First-principles data

1. Ga single atom + V_S(top) in free-standing 1T-ZrS₂ monolayer, at the saddle point for penetration through the sheet: r²SCAN+rVV10 (remark: the spin state depends on the k-mesh) Hirshfeld moment of Ga 0.00 μB, net spin moment 1 μB
2. one Ga atom on free-standing graphene with a six-atom hole (one ring) whose 6 rim atoms are replaced by O, where it lands: r²SCAN+rVV10 (remark: the spin state depends on the k-mesh) Hirshfeld moment of Ga 0.03 μB, net spin moment 0.66 μB
3. one Ga atom on free-standing pristine monolayer 1T-PtSe2, where it lands: r²SCAN+rVV10 (remark: the spin state depends on the k-mesh) Hirshfeld moment of Ga 0.08 μB, net spin moment 1 μB
4. single Ga atom on freestanding pristine monolayer 1H-MoSe₂, adsorbed state, relaxed: r²SCAN+rVV10 (remark: the spin state depends on the k-mesh) Hirshfeld moment of Ga 0.01 μB, net spin moment 1 μB